Crystal; System; Theory; Remark; Result
MgZnO2 (Pmc21) with Sb on 3.12% of the Zn sites (6.6×10²⁰ cm⁻³); ordered alloy, periodic array of neutral dopants, at the undoped r2SCAN lattice, site symmetry m, no spin-orbit coupling; LAK on r²SCAN geometries; "not checked against measurements; another form is close in energy, and other methods may prefer it"; Fermi level relative to the conduction band minimum of the undoped host at the same electron concentration with a jellium background 0.741 eV
thermal ALD of WSi₂ on Si-terminated tetragonal WSi₂(112) using WBr₅ and then SiH₃N(CH₃)₂; doses: 10 Pa for 2 s then 100 Pa for 10 s, with 5 s purges; a mean-field microkinetic model on optB88-vdW//rev-vdW-DF2 (worse than guessing on published processes); "this model missed its lab check; growth from the precursor alone may be false; some by-products' volatility is assumed; saturation is unsure, as dense layers rebuild the surface; self-limited growth, with solid C favoured; the amount may depend on the film's assumed reach"; "net growth per cycle (GPC) of Si at 400 °C 3.0 atoms/nm²; net growth per cycle (GPC) of W at 400 °C 1.5 atoms/nm²"